{"compound": "WSc", "space_group": "P4/nmm", "method": "SOGGA", "density of electronic states g(E) within roughly 0.2 eV on either side of the Fermi level [states/eV per atom]": 0.844, "mean Fermi speed [10⁵ m/s]": 3.148}
{"compound": "AlGaCu", "space_group": "P4/nmm", "method": "HSE", "density of electronic states g(E) within roughly 0.2 eV on either side of the Fermi level [states/eV per atom]": 0.239}
{"compound": "BiTeSe4", "space_group": "P2/m", "system": "2D sheet, 1 layer", "method": "r2SCAN+D3(BJ)", "density of electronic states g(E) within roughly 0.2 eV on either side of the Fermi level [states/eV per atom]": 0.539}
{"compound": "La4Te3S", "space_group": "R-3m", "system": "(11-20) surface, 10.9 Å film", "method": "r2SCAN+rVV10", "density of electronic states g(E) within roughly 0.2 eV on either side of the Fermi level [states/eV per atom]": 0.764}
{"compound": "NpCu2Ge2", "space_group": "I4/mmm", "measured": "ordered moment = 1.2 μB (ThCr2Si2 type, for Np)", "method": "r²SCAN", "density of electronic states g(E) within roughly 0.2 eV on either side of the Fermi level [states/eV per atom]": 0.847, "spin polarisation near the Fermi level [%]": 73.18, "maximum local spin moment [μB]": 3.707}
{"compound": "GdMn2Si2", "space_group": "I4/mmm", "method": "GGA-PBEsol", "density of electronic states g(E) within roughly 0.2 eV on either side of the Fermi level [states/eV per atom]": 0.536, "spin polarisation near the Fermi level [%]": -4.75, "maximum local spin moment [μB]": 6.938}
{"compound": "(110) Pt5Cr surface", "space_group": "P4/mmm", "system": "7.7 Å film", "method": "HSE", "density of electronic states g(E) within roughly 0.2 eV on either side of the Fermi level [states/eV per atom]": 0.534, "spin polarisation near the Fermi level [%]": 20.64, "maximum local spin moment [μB]": 3.891}
{"compound": "GaAuZr", "system": "thin (110)-oriented layer, about 13 Å thick, with Tl for the outermost Ga", "method": "LDA", "density of electronic states g(E) within roughly 0.2 eV on either side of the Fermi level [states/eV per atom]": 0.653}
{"compound": "(11-20) AuV4C2S surface", "space_group": "P-6m2", "system": "7.5 Å film", "method": "HSE", "density of electronic states g(E) within roughly 0.2 eV on either side of the Fermi level [states/eV per atom]": 0.349}
{"compound": "AlInPd2", "system": "thin (110)-oriented layer, about 9 Å thick, with Zn for the outermost Al", "method": "WC", "remark": "doubtful", "density of electronic states g(E) within roughly 0.2 eV on either side of the Fermi level [states/eV per atom]": 0.411}
{"compound": "Ga3PdIr2", "space_group": "P4/mmm", "method": "HISS", "density of electronic states g(E) within roughly 0.2 eV on either side of the Fermi level [states/eV per atom]": 0.160}
{"compound": "(110) Bi2AgF8 surface", "space_group": "C2/m", "system": "10.5 Å film", "method": "GGA-PBEsol", "density of electronic states g(E) within roughly 0.2 eV on either side of the Fermi level [states/eV per atom]": 0.286}
{"compound": "SnZr3", "system": "thin (001)-oriented layer, about 10 Å thick", "method": "GGA-PBEsol", "density of electronic states g(E) within roughly 0.2 eV on either side of the Fermi level [states/eV per atom]": 1.254}
{"compound": "(10-11) Ni3Ir2 surface", "space_group": "R-3m", "system": "6.8 Å film", "method": "r²SCAN", "density of electronic states g(E) within roughly 0.2 eV on either side of the Fermi level [states/eV per atom]": 1.103, "spin polarisation near the Fermi level [%]": -33.06, "maximum local spin moment [μB]": 0.976}
{"compound": "(100) ScYSi surface", "space_group": "I4/mmm", "system": "4.2 Å film", "method": "GGA-PBEsol", "density of electronic states g(E) within roughly 0.2 eV on either side of the Fermi level [states/eV per atom]": 1.506}
{"compound": "CrRu2", "space_group": "P63/mmc", "system": "(10-10) surface, 10.7 Å film", "method": "r²SCAN", "remark": "doubtful", "density of electronic states g(E) within roughly 0.2 eV on either side of the Fermi level [states/eV per atom]": 0.853, "spin polarisation near the Fermi level [%]": 3.35, "maximum local spin moment [μB]": 3.124}
{"compound": "(010) TiZr2C2 surface", "space_group": "C2/m", "system": "4.7 Å film", "method": "HSE", "density of electronic states g(E) within roughly 0.2 eV on either side of the Fermi level [states/eV per atom]": 0.561}
{"compound": "(11-20) NbZr2HfN4 surface", "space_group": "R3m", "system": "4.8 Å film", "method": "HSE03", "density of electronic states g(E) within roughly 0.2 eV on either side of the Fermi level [states/eV per atom]": 0.411}
{"compound": "Mg2Pt", "space_group": "I4/mcm", "method": "r2SCAN+SOC", "remark": "doubtful", "density of electronic states g(E) within roughly 0.2 eV on either side of the Fermi level [states/eV per atom]": 0.194}
{"compound": "InZnAgTi", "space_group": "P4mm", "method": "v2-sregTM", "density of electronic states g(E) within roughly 0.2 eV on either side of the Fermi level [states/eV per atom]": 0.555, "mean Fermi speed [10⁵ m/s]": 3.907}
{"compound": "Al3Cu2NiHf2Sc", "space_group": "Amm2", "method": "GGA-PBEsol", "density of electronic states g(E) within roughly 0.2 eV on either side of the Fermi level [states/eV per atom]": 0.648, "G_VRH [GPa]": 62.78, "E_Hill [GPa]": 162.6, "Poisson's ratio (Hill)": 0.295, "longitudinal wave velocity of the polycrystalline aggregate [km/s]": 5.251, "transverse wave speed c_T in a polycrystalline solid [km/s]": 2.830}
{"compound": "In3Ga2PSb4", "space_group": "R3m", "method": "GGA-PBEsol", "density of electronic states g(E) within roughly 0.2 eV on either side of the Fermi level [states/eV per atom]": 0.093, "G_VRH [GPa]": 22.41, "E_Hill [GPa]": 58.11, "stiffness matrix element C11 [GPa]": 76.87, "stiffness matrix element C12 [GPa]": 32.99, "stiffness matrix element C13 [GPa]": 28.89}
{"compound": "(100) TiZrN surface", "space_group": "Pmmn", "system": "9.5 Å film", "method": "LDA", "density of electronic states g(E) within roughly 0.2 eV on either side of the Fermi level [states/eV per atom]": 0.839}
{"compound": "(11-20) Si4C surface", "space_group": "R-3m", "system": "7.0 Å film", "method": "vdW-DF3-opt2", "remark": "doubtful", "density of electronic states g(E) within roughly 0.2 eV on either side of the Fermi level [states/eV per atom]": 0.365}
{"compound": "(010) IrNb2HfO8 surface", "space_group": "Cmmm", "system": "10.2 Å film", "method": "r²SCAN", "remark": "doubtful: the run may have ended in a false, metastable or unconverged electronic or spin state", "density of electronic states g(E) within roughly 0.2 eV on either side of the Fermi level [states/eV per atom]": 0.159}
{"compound": "(101) PdMg2 surface", "space_group": "I4/mcm", "system": "8.4 Å film", "method": "r²SCAN", "density of electronic states g(E) within roughly 0.2 eV on either side of the Fermi level [states/eV per atom]": 0.358}
{"compound": "(11-20) AlTi4SiC2 surface", "space_group": "P-6m2", "system": "7.6 Å film", "method": "GGA-PBEsol", "density of electronic states g(E) within roughly 0.2 eV on either side of the Fermi level [states/eV per atom]": 0.604}
{"compound": "ZnAgHf", "space_group": "P4/nmm", "method": "MS0", "density of electronic states g(E) within roughly 0.2 eV on either side of the Fermi level [states/eV per atom]": 0.479}
{"compound": "(100) Ag8Au3 surface", "space_group": "C2/m", "system": "13.1 Å film", "method": "HISS", "density of electronic states g(E) within roughly 0.2 eV on either side of the Fermi level [states/eV per atom]": 0.241}
{"compound": "Rh", "system": "thin (0001)-oriented layer, about 13 Å thick, with Ru for the outermost Rh", "method": "EV93", "density of electronic states g(E) within roughly 0.2 eV on either side of the Fermi level [states/eV per atom]": 1.415}
{"compound": "(001) Ni4ScAs2 surface", "space_group": "P42/mnm", "system": "3.7 Å film", "method": "GGA-PBEsol", "density of electronic states g(E) within roughly 0.2 eV on either side of the Fermi level [states/eV per atom]": 0.912}
{"compound": "(11-20) VTiC2 surface", "space_group": "P63/mmc", "system": "7.4 Å film", "method": "WC", "density of electronic states g(E) within roughly 0.2 eV on either side of the Fermi level [states/eV per atom]": 0.527, "spin polarisation near the Fermi level [%]": 49.15, "maximum local spin moment [μB]": 1.113}